First-principles data

We ran HSEsol on Mg5O6Zn (space group P4/mmm) and found that its theoretical band gap is 4.6 eV.
We ran GW (G0W0 from PBEsol) on BrI2PbRb (space group Pmmm) (at a pressure of 8 GPa) and found that its theoretical band gap is 0.9 eV.
When AgBiO2 (space group P63/mmc) is calculated with DFT (PBEsol), the theoretical band gap is 0.6 eV.
We ran DFT (PBE) on GeO6Si2 (space group C222) and found that its theoretical band gap is 4.3 eV.
When Ti3Co3GeSi2 (space group P-62m) is calculated with r2SCAN meta-GGA, the theoretical band gap is 0.0 eV.
We ran vdW-DF-cx on HgMgS2 (space group R3m) ((0001) biaxial strain, ε_∥ = +3%, ε_⊥ = 0) and found that its theoretical band gap is 0.7 eV.
We ran DFT (PBE) on As7Ga5In2 (space group P1) ((100) biaxial strain, ε_∥ = +2.4%, ε_⊥ = 0) (remark: doubtful: it relaxed to a cell whose proportions differ from the given one's by over 8%) and found that its theoretical band gap is 0.0 eV.
When Si8Ti3Zr (space group C222) (+1% [100] uniaxial strain) is calculated with DFT (PBEsol), the theoretical band gap is 0.0 eV.